Formula & Symmetry & System & Functional & Remark & Density of states within about 0.2 eV of the Fermi energy [states/eV per atom] \\
\hline
NbCrGe & P-62m & (10-10) surface, 5.8 Å film & revPBE & doubtful & 0.930 \\